amorphous ternary oxide containing indium and gallium in a mole ratio of 1 to 2, Ga atom (bonded to 4 O; 3.14 Å from the defect) at interstitial H (charge -1; as a hydroxyl; nearest metals Ga at 2.5 Å, Ga at 2.6 Å, In at 2.8 Å, In at 3.0 Å and In at 3.1 Å) by r2SCAN meta-GGA (remark: not checked against measurements; a learned potential made the glass; metals trap two of the electrons, and in HSE06 such forms are almost never as stable as charge +1; includes a lasting rearrangement of the glass; without the cell's charged background, about 0.2 eV higher per unit of positive charge; with the core hole its sign may differ) => initial-state Ga 1s binding-energy shift (relative to its element's mean in the defect-free film) 0.09 eV, initial-state Ga 1s binding-energy shift (relative to the same atom without the defect) 0.25 eV